- half-Heusler YNiSb, holes: r²SCAN + SOC (remark: The undoped crystal's own electrons and holes change the coefficient by 10 μV/K or more up to 10¹⁹ per cm³ at 600 K and up to 10²⁰ at 900 K, and the second set's often at heavier doping and lower temperature too. Those values hang on the gap, and on giving electrons and holes the same relaxation time. HSE06 gives these bands a gap of 0.39 eV) thermoelectric power at 600 K and a carrier density of 1e+18 cm⁻³ 109 μV K⁻¹, thermoelectric power at 600 K and a carrier density of 1e+19 cm⁻³ 299 μV K⁻¹, thermoelectric power at 600 K and a carrier density of 1e+20 cm⁻³ 186 μV K⁻¹, thermoelectric power at 600 K and a carrier density of 1e+21 cm⁻³ 65 μV K⁻¹
- monoclinic Nb2O3 (C2/c, #15), holes: HSE06 + SOC thermoelectric power at 600 K and a carrier density of 1e+18 cm⁻³ -2 μV K⁻¹, thermoelectric power at 600 K and a carrier density of 1e+19 cm⁻³ -2 μV K⁻¹, thermoelectric power at 600 K and a carrier density of 1e+20 cm⁻³ -2 μV K⁻¹, thermoelectric power at 600 K and a carrier density of 1e+21 cm⁻³ 0 μV K⁻¹
- monoclinic InSe (C2/m), holes: r²SCAN + SOC thermoelectric power at 600 K and a carrier density of 1e+18 cm⁻³ 550 μV K⁻¹, thermoelectric power at 600 K and a carrier density of 1e+19 cm⁻³ 354 μV K⁻¹, thermoelectric power at 600 K and a carrier density of 1e+20 cm⁻³ 178 μV K⁻¹, thermoelectric power at 600 K and a carrier density of 1e+21 cm⁻³ 71 μV K⁻¹
- trigonal CaZn2Sb2 (P-3m1, #164), electrons: HSE06 + SOC thermoelectric power at 600 K and a carrier density of 1e+18 cm⁻³ -239 μV K⁻¹, thermoelectric power at 600 K and a carrier density of 1e+19 cm⁻³ -340 μV K⁻¹, thermoelectric power at 600 K and a carrier density of 1e+20 cm⁻³ -180 μV K⁻¹, thermoelectric power at 600 K and a carrier density of 1e+21 cm⁻³ -53 μV K⁻¹
- tetragonal NaAlSi (P4/nmm, #129), electrons: r²SCAN + SOC (remark: The undoped crystal's own electrons and holes change the coefficient by 10 μV/K or more up to 10²⁰ per cm³ at 300 K, up to 10²⁰ at 600 K and up to 10²⁰ at 900 K, and the second set's often at heavier doping and lower temperature too. Those values, of which some even have their sign reversed, hang on the overlap, and on giving electrons and holes the same relaxation time. r2SCAN can close a real gap. HSE06 gives these bands no gap) thermoelectric power at 600 K and a carrier density of 1e+18 cm⁻³ 55 μV K⁻¹, thermoelectric power at 600 K and a carrier density of 1e+19 cm⁻³ 54 μV K⁻¹, thermoelectric power at 600 K and a carrier density of 1e+20 cm⁻³ 48 μV K⁻¹, thermoelectric power at 600 K and a carrier density of 1e+21 cm⁻³ -44 μV K⁻¹
- monoclinic Sr4Cu2O7 (P21/c, #14), electrons: r²SCAN + SOC (remark: The undoped crystal's own electrons and holes change the coefficient by 10 μV/K or more up to 10¹⁹ per cm³ at 900 K, and the second set's often at heavier doping and lower temperature too. Those values hang on the gap, and on giving electrons and holes the same relaxation time. r2SCAN usually makes a gap too narrow. HSE06 gives these bands a gap of 2.18 eV) thermoelectric power at 600 K and a carrier density of 1e+18 cm⁻³ -742 μV K⁻¹, thermoelectric power at 600 K and a carrier density of 1e+19 cm⁻³ -546 μV K⁻¹, thermoelectric power at 600 K and a carrier density of 1e+20 cm⁻³ -347 μV K⁻¹, thermoelectric power at 600 K and a carrier density of 1e+21 cm⁻³ -150 μV K⁻¹
- triclinic In2SiS3 (P-1, #2), holes: r²SCAN + SOC (remark: The undoped crystal's own electrons and holes change the coefficient by 10 μV/K or more up to 10¹⁸ per cm³ at 900 K, and the second set's often at heavier doping and lower temperature too. Those values hang on the gap, and on giving electrons and holes the same relaxation time. r2SCAN usually makes a gap too narrow. HSE06 gives these bands a gap of 1.02 eV) thermoelectric power at 600 K and a carrier density of 1e+18 cm⁻³ 534 μV K⁻¹, thermoelectric power at 600 K and a carrier density of 1e+19 cm⁻³ 338 μV K⁻¹, thermoelectric power at 600 K and a carrier density of 1e+20 cm⁻³ 150 μV K⁻¹, thermoelectric power at 600 K and a carrier density of 1e+21 cm⁻³ 36 μV K⁻¹
- CuGaI4 (I-4), electrons: r²SCAN + SOC thermoelectric power at 600 K and a carrier density of 1e+18 cm⁻³ -656 μV K⁻¹, thermoelectric power at 600 K and a carrier density of 1e+19 cm⁻³ -459 μV K⁻¹, thermoelectric power at 600 K and a carrier density of 1e+20 cm⁻³ -271 μV K⁻¹, thermoelectric power at 600 K and a carrier density of 1e+21 cm⁻³ -113 μV K⁻¹
- RbCa2Nb3O10 (P4/mmm), electrons: HSE06 + SOC thermoelectric power at 600 K and a carrier density of 1e+18 cm⁻³ -501 μV K⁻¹, thermoelectric power at 600 K and a carrier density of 1e+19 cm⁻³ -304 μV K⁻¹, thermoelectric power at 600 K and a carrier density of 1e+20 cm⁻³ -128 μV K⁻¹, thermoelectric power at 600 K and a carrier density of 1e+21 cm⁻³ -41 μV K⁻¹
- tetragonal SrCaO2 (P4/mmm, #123), electrons: HSE06 + SOC thermoelectric power at 600 K and a carrier density of 1e+18 cm⁻³ -612 μV K⁻¹, thermoelectric power at 600 K and a carrier density of 1e+19 cm⁻³ -414 μV K⁻¹, thermoelectric power at 600 K and a carrier density of 1e+20 cm⁻³ -222 μV K⁻¹, thermoelectric power at 600 K and a carrier density of 1e+21 cm⁻³ -73 μV K⁻¹
- rhombohedral Ta2Ru3Sn2 (R3m, #160), electrons: r²SCAN + SOC (remark: The undoped crystal's own electrons and holes change the coefficient by 10 μV/K or more up to 10¹⁸ per cm³ at 600 K and up to 10¹⁹ at 900 K, and the second set's often at heavier doping and lower temperature too. Those values hang on the gap, and on giving electrons and holes the same relaxation time. HSE06 gives these bands a gap of 0.84 eV) thermoelectric power at 600 K and a carrier density of 1e+18 cm⁻³ -337 μV K⁻¹, thermoelectric power at 600 K and a carrier density of 1e+19 cm⁻³ -352 μV K⁻¹, thermoelectric power at 600 K and a carrier density of 1e+20 cm⁻³ -175 μV K⁻¹, thermoelectric power at 600 K and a carrier density of 1e+21 cm⁻³ -68 μV K⁻¹
- beta-CaAlF5, holes: r²SCAN + SOC (remark: The holes are so heavy that they may hop rather than move in bands, which the calculation assumes) thermoelectric power at 600 K and a carrier density of 1e+18 cm⁻³ 849 μV K⁻¹, thermoelectric power at 600 K and a carrier density of 1e+19 cm⁻³ 650 μV K⁻¹, thermoelectric power at 600 K and a carrier density of 1e+20 cm⁻³ 452 μV K⁻¹, thermoelectric power at 600 K and a carrier density of 1e+21 cm⁻³ 252 μV K⁻¹
- triclinic Ge3Si13 (P1, #1), holes: HSE06 + SOC thermoelectric power at 600 K and a carrier density of 1e+18 cm⁻³ 592 μV K⁻¹, thermoelectric power at 600 K and a carrier density of 1e+19 cm⁻³ 395 μV K⁻¹, thermoelectric power at 600 K and a carrier density of 1e+20 cm⁻³ 208 μV K⁻¹, thermoelectric power at 600 K and a carrier density of 1e+21 cm⁻³ 58 μV K⁻¹
- orthorhombic KBaPO4 (Pnma, #62), electrons: HSE06 + SOC thermoelectric power at 600 K and a carrier density of 1e+18 cm⁻³ -488 μV K⁻¹, thermoelectric power at 600 K and a carrier density of 1e+19 cm⁻³ -293 μV K⁻¹, thermoelectric power at 600 K and a carrier density of 1e+20 cm⁻³ -120 μV K⁻¹
- rhombohedral Ba3V2S8 (R-3m, #166), holes: r²SCAN + SOC thermoelectric power at 600 K and a carrier density of 1e+18 cm⁻³ 658 μV K⁻¹, thermoelectric power at 600 K and a carrier density of 1e+19 cm⁻³ 461 μV K⁻¹, thermoelectric power at 600 K and a carrier density of 1e+20 cm⁻³ 274 μV K⁻¹, thermoelectric power at 600 K and a carrier density of 1e+21 cm⁻³ 131 μV K⁻¹
- hexagonal ZnMoN2 (P63/mmc, #194), electrons: r²SCAN + SOC (remark: The undoped crystal's own electrons and holes change the coefficient by 10 μV/K or more up to 10¹⁸ per cm³ at 600 K and up to 10¹⁹ at 900 K, and the second set's often at heavier doping and lower temperature too. Those values hang on the gap, and on giving electrons and holes the same relaxation time. r2SCAN usually makes a gap too narrow. HSE06 gives these bands a gap of 0.98 eV) thermoelectric power at 600 K and a carrier density of 1e+18 cm⁻³ -358 μV K⁻¹, thermoelectric power at 600 K and a carrier density of 1e+19 cm⁻³ -453 μV K⁻¹, thermoelectric power at 600 K and a carrier density of 1e+20 cm⁻³ -268 μV K⁻¹, thermoelectric power at 600 K and a carrier density of 1e+21 cm⁻³ -106 μV K⁻¹